Calculated properties

amorphous 3:1:1 indium-gallium-zinc oxide, O atom (bonded to 2 In and 1 Ga; 3.37 Å from the defect) at an O vacancy (charge +2; the missing O was bonded to 4 In; nearest metals In at 2.4 Å, Ga at 2.4 Å, In at 2.6 Å, In at 2.7 Å and In at 2.7 Å) | r2SCAN (remark: not checked against measurements; a learned potential made the glass; the structure isn't a minimum in HSE06; without the cell's charged background, about 0.2 eV higher per unit of positive charge; with the core hole its sign may differ) | O 1s binding energy shift without final-state effects, relative to the O average in the defect-free film 0.17 eV | initial-state O 1s core-level shift (CLS) from the same atom's binding energy in the pristine structure 0.04 eV
amorphous 4:2:3 indium-gallium-zinc oxide, O atom (bonded to 2 In and 1 Zn; 3.22 Å from the defect) at an O vacancy holding one H (charge +1; as H on metal; the missing O was bonded to 1 In, 1 Ga and 1 Zn; nearest metals Ga at 1.8 Å, In at 2.1 Å, Zn at 2.4 Å, In at 3.2 Å and Zn at 3.3 Å) | r2SCAN (remark: not checked against measurements; a learned potential made the glass; without the cell's charged background, about 0.2 eV higher per unit of positive charge; with the core hole its sign may differ) | O 1s binding energy shift without final-state effects, relative to the O average in the defect-free film -0.14 eV | initial-state O 1s core-level shift (CLS) from the same atom's binding energy in the pristine structure 0.21 eV
amorphous In-Ga oxide (In:Ga = 1:2), O atom (bonded to 1 In and 2 Ga; 3.47 Å from the defect) at interstitial H (charge -1; as H on metal; nearest metals In at 1.8 Å, Ga at 1.9 Å, Ga at 3.2 Å, In at 3.3 Å and Ga at 3.7 Å) | r2SCAN (remark: not checked against measurements; a learned potential made the glass; usually not the lowest form at this charge; without the cell's charged background, about 0.2 eV higher per unit of positive charge; with the core hole its sign may differ) | O 1s binding energy shift without final-state effects, relative to the O average in the defect-free film 0.42 eV | initial-state O 1s core-level shift (CLS) from the same atom's binding energy in the pristine structure -0.07 eV
amorphous 4:1:1 indium-gallium-zinc oxide, O atom (neighbours In at 2.06 Å (which has 4 O), Ga at 2.14 Å (5 O), In at 2.19 Å (5 O), Zn at 2.28 Å (5 O); 2.59 Å from the defect) at an O vacancy (charge +2; the missing O was bonded to 3 In and 1 Ga; nearest metals In at 2.2 Å, In at 2.4 Å, Ga at 2.6 Å, In at 2.8 Å and In at 3.8 Å) | r2SCAN (remark: not checked against measurements; a learned potential made the glass; without the cell's charged background, about 0.2 eV higher per unit of positive charge; with the core hole its sign may differ) | O 1s binding energy shift without final-state effects, relative to the O average in the defect-free film 0.96 eV | initial-state O 1s core-level shift (CLS) from the same atom's binding energy in the pristine structure 0.79 eV